MnFe3PtPd, slab model of the (110) surface, ~8 Å thick, indexed on the ordered crystal's axes, outermost Mn replaced by Ni | HSE06 hybrid DFT | vacuum work function 4.6 eV
hexagonal IrCo6 (P-6m2, No. 187), palladium-for-cobalt substitution (site 4 of 7), 8.33% Pd substitution | GGA-PBEsol | electronic density of states near the Fermi level (within about 0.4 eV) 1.095 states/eV per atom | spin polarization P close to the Fermi level -27.56 % | net spin magnetization integrated over the cell 18.15 Bohr magnetons | maximum atom-resolved spin moment 1.794 Bohr magnetons
monoclinic Co4PdNi3 (C2/m, No. 12) | PET-OMat-S (machine-learned potential) | polycrystalline shear modulus in the Voigt-Reuss-Hill approximation 88.87 GPa | Young's modulus (Voigt–Reuss–Hill average) 229.4 GPa | Poisson's ratio (Voigt–Reuss–Hill average) 0.291 | vL (polycrystal) 5.666 km s⁻¹ | vt (polycrystal) 3.078 km s⁻¹ | θD from elastic constants 453.4 K
Ca3V2O8 (C2/m), Sn substituting for Ca (site 2 of 2), 1 in 12 | GGA-PBEsol | calculated largest eigenvalue gap in the neighborhood of the Fermi level 2.775 eV | calculated energy gap between occupied and unoccupied states 2.775 eV [lab value: undoped Ca3V2O8 (R3c): optical gap 3.5 eV (fundamental absorption boundary, optical absorption)]
Mg2Sc2Pt3 (R-3m), neutral Sc-on-Pt antisite (14-fold site), 49-atom cell | GGA-PBEsol | electronic density of states near the Fermi level (within about 0.4 eV) 0.504 states/eV per atom
Sr4Al3Ga3 (Amm2) | GGA-PBEsol (remark: doubtful: two programs disagree under PBEsol) | ΔH_mix relative to Sr2Ga3 (Cmcm) and Sr2Al3 (Cmcm) -0.766 meV per atom
Ge3Te4 (C2/m) | GGA-PBEsol | electronic density of states near the Fermi level (within about 0.4 eV) 0.417 states/eV per atom
cubic RhNiAl2 (110) surface (Fm-3m, No. 225), 12.4 Å thin film | HSE06 hybrid DFT (remark: doubtful: it includes the strain energy of another functional's geometry) | surface energy per unit area 1.6 J/m2